CsCl-type LiHg (space group Pm-3m) / PBE+D3 / computed bandgap: 0.00 eV
ordered Ge0.5Si0.5C (space group P-4m2) / mBJ / computed bandgap: 2.34 eV
TiCuAl2 (space group R3m) / DFT-PBEsol / computed bandgap: 0.00 eV
boron nitride (space group Fmm2), (010) plane strained biaxially by +3%, remaining dimensions unchanged / HSE06@PBE / computed bandgap: 4.43 eV [lab value: unstrained BN (phase not stated): band gap = 6.0 eV]